We ran r2SCAN meta-GGA on FeAuF6 [R-3] (+1.6% biaxial strain in the (10-10) plane) and found that its lowest optical phonon at the zone centre (negative if imaginary) is 105.8 cm⁻¹.

We ran r2SCAN meta-GGA on chalcopyrite ZnSiAs2 [I-42d] (at 1 GPa) (remark: without LO-TO splitting) and found that its highest zone-center phonon frequency is 402 cm-1.

We ran optB88-vdW on Nb3VSi2C2 [P3m1] and found that its calculated band gap is 0.0 eV.

We ran MACE-MPA-0 (machine-learned potential) on VMnIrNi [Pmmm] and found that its lowest optical phonon at the zone centre (negative if imaginary) is 144.9 cm⁻¹.